FrAcPo2 (R-3m) | HSE | calculated band gap: 2.22 eV
Rb2Na2HgAs2 (R-3m) | r2SCAN+rVV10 | calculated band gap: 0.90 eV
C10H4ClNO2S2 (Pnma) | HSE | calculated band gap: 1.68 eV
K3NpPu3Te8 (R-3m) | HSE | calculated band gap: 1.26 eV
NdSmCl3 (C2/m) | HSE (remark: 4f levels left out) | calculated band gap: 1.11 eV
AgBi2RuO6 (R3) | HSE | calculated band gap: 1.68 eV
Rb4PoO4 (P-1) | HSE | calculated band gap: 3.30 eV
NaNiUS3 (Cmcm) | HSE | calculated band gap: 1.54 eV
Li2PbPuSe4 (P2/m) | HSE | calculated band gap: 0.34 eV
Y2NiRh2Si3 (Amm2) | HSE | calculated band gap: 0.00 eV
SrGdAgSe2S (Cmcm) | r2SCAN+rVV10 | calculated band gap: 1.81 eV
Ba3NdIrO6 (R-3c) | HSE (remark: 4f levels left out) | calculated band gap: 3.05 eV